Cd3Pt4In (space group I4/mmm, #139) by HSE06 hybrid DFT → formation energy per atom -0.52 eV per atom
LaLuNb2O8 (space group I-4, #82) by r²SCAN+D3(BJ)-ATM → formation energy per atom -3.42 eV per atom
NbRu3 (space group P6_3/mmc, #194) by optB88-vdW → formation energy per atom -0.12 eV per atom
ScGaAlN3 (space group Imm2, #44) by MACE-MPA-0 (machine-learned potential) → formation energy per atom -1.02 eV per atom
AlY2Sc (space group P4/mmm, #123) by GGA-PBEsol → formation energy per atom -0.18 eV per atom
YTeBr (space group Pmmn) by r²SCAN+D3(BJ) → formation energy per atom -1.98 eV per atom
Ti2PdNiZn2In2 (space group P-4m2, #115) by r²SCAN+rVV10 → formation energy per atom -0.31 eV per atom
PtZnAg2 (space group P4mm, #99) by r²SCAN+SOC → formation energy per atom -0.19 eV per atom
In3AuBi4 (space group I-42m, #121) by HSE06 hybrid DFT → formation energy per atom 0.07 eV per atom
NiPtH6 (space group R-3, #148) by r2SCAN meta-GGA → formation energy per atom 0.10 eV per atom
CaTi2O4 (space group Cmcm, #63) by MACE-MPA-0 (machine-learned potential) → formation energy per atom -3.11 eV per atom
Ge4Si (space group I4/mmm, #139) by MACE-MPA-0 (machine-learned potential) → formation energy per atom 0.34 eV per atom
CsZnSb (space group P6_3/mmc, #194) by GGA-PBEsol → formation energy per atom -0.37 eV per atom
Ca2LaNbO6 (space group I4/m, #87) by BEEF-vdW → formation energy per atom -3.02 eV per atom
Hf3VC4 (space group I4/mmm, #139) by PET-OMat-S (machine-learned potential) → formation energy per atom -0.78 eV per atom
MgCd3S4 (space group I-42m, #121) by HSE06 hybrid DFT (remark: doubtful: it includes the strain energy of another functional's geometry) → formation energy per atom -0.94 eV per atom
Sn4S5Se3 (space group Pm) by rVV10 → formation energy per atom -0.42 eV per atom
KZC (space group I4/mmm, #139) by r²SCAN+D3(BJ)-ATM → formation energy per atom -1.91 eV per atom
Rb2K2BeAs2 (space group R-3m, #166) by LDA+SOC → formation energy per atom -0.42 eV per atom
Y4Se5S (space group P-1) by PET-OMat-S (machine-learned potential) → formation energy per atom -1.92 eV per atom
Sc2In3YN6 (space group C2/m, #12) by r²SCAN+D3(BJ) → formation energy per atom -1.07 eV per atom
Rh2AgZn3 (space group P4/mmm, #123) by MS2 → formation energy per atom -0.33 eV per atom
BaAgIn6 (space group P4/mmm, #123) by HSE06 hybrid DFT → formation energy per atom -0.30 eV per atom
Al4N3Sb (space group Pm) by DFT-LDA → formation energy per atom -0.96 eV per atom